Simulation summary

When FeTe2 (Pnnm) is measured, the band gap is 0.92 eV (marcasite, polycrystal, thermal gap, from data above 600 K). Calculations on marcasite FeTe$_{2}$ with GW (G0W0@r2SCAN) yield a calculated E$_{g}$ of 0.63 eV.